Calculated properties

[RPBE ΔSCF on r²SCAN+rVV10 geometries] clean Co(0001), surface Co atom (bonded to 9 Co, and to C of the adsorbate; 0.1 Å above the adsorbate-free surface's top heavy atom; one of 6 alike) beside reacted InMe3 (split into CH3In (on Co) and 2 × CH3 (on Co)), 1.19 nm⁻² coverage (remark: its lab check passed, but had no case like this; other products may be lower; about the mean of a spin-split line): core-level Co 2p3/2 binding-energy shift (relative to the substrate's own line) = -0.12 eV